First-principles data

| Compound | System | Theory | Remark | Log10 of the net rate per site in s⁻¹, ignoring competing reactions (150 °C) | Log10 of the net rate per site in s⁻¹, ignoring competing reactions (250 °C) | Log10 of the net rate per site in s⁻¹, ignoring competing reactions (350 °C) |
|---|---|---|---|---|---|---|
| molybdenum (110) surface with an ordered (2×1) oxygen adlayer in three-fold hollows at half-monolayer coverage | reaction [C4H9S]* + HfCl4 → Cl* + [C4H9S]HfCl3 at a full inhibitor layer of butanethiol (bound by BuSH → C4H9S* + ½ H2; 5.0 per nm²), cell footprint 1.82 nm², gas pressure set to 10 Pa | transition-state theory on optB88-vdW//r2SCAN+rVV10 | not checked against measurements; from a constrained structure, not a true saddle; the products lie above the transition state; the top may be a constrained point on the way into the layer; with estimated vibrations | -10.6 | -8.6 | -7.2 |
| clean TiN(100) surface | reaction RuCpEt(CO)2 → Ru(C5H5)(CO)2* + Et* (RuCpEt(CO)2 = dicarbonyl(cyclopentadienyl)(ethyl)ruthenium) at a full inhibitor layer of butanethiol (bound by BuSH → C4H9S* + ½ H2; 5.6 per nm²), less one molecule per cell,, cell footprint 1.78 nm², gas pressure set to 10 Pa | transition-state theory on rev-vdW-DF2//r2SCAN+rVV10 | not checked against measurements; from a constrained structure, not a true saddle; its electronic state is in doubt; the final products' energy is unknown; the inhibitors move aside, over an unknown barrier; the reference layer relaxed to a lower form; with estimated vibrations | -44.6 | -36.2 | -30.4 |